Computed values

[r²SCAN+rVV10] CaTe3 in C2/m, no. 12: formation energy = -0.80 eV per atom
[r2SCAN] Gd2YMg2Si3O11N in I-4, no. 82: formation energy = -3.21 eV per atom
[r2SCAN] La12Cu11Sb16 in P-4, no. 81: formation energy = -0.97 eV per atom
[r2SCAN] Hf2Zr4Ru5Pt2 in I4/mmm, no. 139: formation energy = -0.83 eV per atom
[r2SCAN] Y6VO12 in R-3, no. 148: formation energy = -3.49 eV per atom
[r2SCAN] Ba8O(O2)7 in P4/nmm, no. 129: formation energy = -2.14 eV per atom
[r2SCAN] TbB2C2 in P4/mbm, no. 127: formation energy = -0.55 eV per atom
[r²SCAN+D4] Au5Bi2Sb4 in P-3m1: formation energy = 0.01 eV per atom
[r2SCAN] ScVC2 in R-3m: formation energy = -0.57 eV per atom
[r2SCAN] Tm7P3S6 in P-31m: formation energy = -2.19 eV per atom
[HSE06] AlIrTa2O8 in P-421m: formation energy = -2.50 eV per atom
[r²SCAN+rVV10] Tl4TiS4 in P21/m, no. 11: formation energy = -0.81 eV per atom
[HSE06] V4O5 in I4/m, no. 87: formation energy = -2.63 eV per atom
[r²SCAN+D4] MoBTe3 in P-3m1, no. 164: formation energy = -0.13 eV per atom
[r²SCAN+U] Ge4V2O13 in C2: formation energy = -1.96 eV per atom
[r²SCAN+rVV10] AgCu2NbTe4 in P-42m: formation energy = -0.31 eV per atom
[HSEsol] SrCuZnGaS4 in P31, no. 144: formation energy = -1.18 eV per atom
[r2SCAN] CdGa35N36 in P3m1, no. 156: formation energy = -0.60 eV per atom
[r2SCAN] HfSn2O6 in P42/mnm, no. 136: formation energy = -2.48 eV per atom
[r²SCANh] Cu16Sb2Si7Se23 in P1, no. 1: formation energy = -0.36 eV per atom
[r²SCAN+rVV10] InGa2S3 in C2/c: formation energy = -0.74 eV per atom
[r2SCAN] ScTl2B in R-3m, no. 166, no spin: formation energy = -0.34 eV per atom
[r²SCAN+rVV10] Bi3SbSe6 in Pmc21, no. 26: formation energy = -0.39 eV per atom
[r2SCAN] CsC2As in Cmcm, no. 63: formation energy = -0.27 eV per atom